Computed values

Calculations on Pd at the Mo position in wolframite-type MoMgO4 (1/4 substitution) with DFT (PBEsol) yield a net spin moment of the cell of 2 μB and a largest spin moment on one atom of 0.492 μB.
With DFT-LDA, we obtain for Mn at the Mo position in Zn4MoZr (F-43m) (1/4 substitution) (remark: doubtful) a net spin moment of the cell of 2.719 μB.
Calculations on Mo at the Ti position in tausonite (TiSrO3) (1/8 substitution) with DFT-LDA (remark: doubtful: the moment doesn't fit the electron count, so bands are partly filled on this k-mesh) yield a net spin moment of the cell of 1.33 μB and a largest spin moment on one atom of 0.598 μB.
With DFT (PBEsol), we obtain for Pt at the Ni position (next to 12 Ni) in SnNi7 (Fm-3m) (1/28 substitution) (remark: doubtful) a net spin moment of the cell of 8.934 μB.
With DFT (r2SCAN), we obtain for Mg substituting for Pb in beta-PbO2 (P42/mnm) (1 in 8) a net spin moment of the cell of 2.001 μB and a largest spin moment on one atom of 0.289 μB.
Calculations on Nb at the Ga position in tetragonal GaAgS2 (1/8 substitution) with DFT (r2SCAN) yield a net spin moment of the cell of 2 μB and a largest spin moment on one atom of 1.196 μB.
Calculations on Ba at the Y position (site 1 of 2) in cubic Y2O3 (Ia-3) (1/16 substitution) with SOGGA yield a net spin moment of the cell of 0.996 μB and a largest spin moment on one atom of 0.064 μB.
With r²SCAN+D3(BJ), we obtain for In at the Zn position (3-fold site) in WZn2MgO6 (R3) (1/8 substitution) a net spin moment of the cell of 1 μB and a largest spin moment on one atom of 0.168 μB.
Calculations on Ce at the Lu position in M'-type TaLuO4 (1/4 substitution) with BEEF-vdW yield a net spin moment of the cell of 1 μB and a largest spin moment on one atom of 0.926 μB.
Calculations on Ag at the Mn position (next to 4 Al and 4 Mn) in AlCoMn2 (F-43m) (with 12.5% silver) with DFT (r2SCAN) yield a net spin moment of the cell of 30 μB and a largest spin moment on one atom of 3.697 μB.
With DFT (r2SCAN), we obtain for a neutral P vacancy (site 3 of 8) in ordered Ga0.625Al0.375P (Pm) (32-atom simulation cell) (remark: doubtful) a net spin moment of the cell of 0.333 μB and a largest spin moment on one atom of 0.042 μB.
Calculations on a neutral Zn vacancy (3-fold site) in Zn3LaN3 (P63/mmc) (42-atom simulation cell) with DFT (r2SCAN) (remark: doubtful: the moment doesn't fit the electron count, so bands are partly filled on this k-mesh) yield a net spin moment of the cell of 1.752 μB and a largest spin moment on one atom of 0.378 μB.